Computed values

| compound | space group | case | theory | remark | surface formation energy [J/m^2] |
|---|---|---|---|---|---|
| polar orthorhombic HfO2 | Pca21, #29 | (100)-oriented surface, film thickness 10.4 Å | DFT (PBE) | doubtful: it includes the strain energy of another functional's geometry | 1.16 |
| Co9Cu | Amm2 | (010) surface, 6.3 Å film | EAM (force field) | - | 2.31 |
| BiS2 | C2/m | (001) surface, 13.2 Å film | DFT (PBE) | - | 0.09 |
| HfTiN2 | C2/m | (010) surface, 4.6 Å film | r2SCAN meta-GGA | doubtful: it includes the strain energy of another functional's geometry | 3.10 |
| ordered Hf0.5Ti0.5O2 | I-4m2, #119 | (100)-oriented surface, film thickness 5.8 Å | rSCAN | doubtful: it includes the strain energy of another functional's geometry | 0.99 |
| MgCoO2 | Pmn21, #31 | (100)-oriented surface, film thickness 4.9 Å | rigid-ion Morse (force field) | not the ground state | 1.24 |
| Ga4AlP5 | R3m | (11-20) surface, 3.8 Å film | PET-MAD-S 1.6+D3(BJ) (machine-learned potential) | - | 0.88 |
| Na2PtH6 | Fm-3m, #225 | (110)-oriented surface, film thickness 10.2 Å | DFT (PBEsol) | - | 0.28 |
| B1 InN | - | (110)-oriented surface, film thickness 10.0 Å | DFT-LDA | doubtful: it includes the strain energy of another functional's geometry | 1.73 |
| BaZn2P2 | I4/mmm | (100) surface, 7.9 Å film | r2SCAN meta-GGA | - | 0.85 |
| moncheite (PtTe2) | - | (10-10)-oriented surface, film thickness 14.0 Å | DFT (PBE) | - | 0.52 |
| ZrWTi2C4 | R-3m | (11-20) surface, 6.2 Å film | PET-OMat-S (machine-learned potential) | - | 2.88 |
| Sc2AlN3 | I4/mmm, #139 | (001)-oriented surface, film thickness 13.0 Å | DFT-LDA | doubtful: it includes the strain energy of another functional's geometry | 1.26 |
| LiAlS2 | R3m | (11-20) surface, 11.3 Å film | PBE+D3 | doubtful: it includes the strain energy of another functional's geometry | 0.50 |
| ZnIn2 | I4/mcm, #140 | (101)-oriented surface, film thickness 4.2 Å | DFT (PBEsol) | - | 0.63 |
| VIrO4 | Cmmm, #65 | (100)-oriented surface, film thickness 6.3 Å | PET-OMAD-S (machine-learned potential) | - | 1.03 |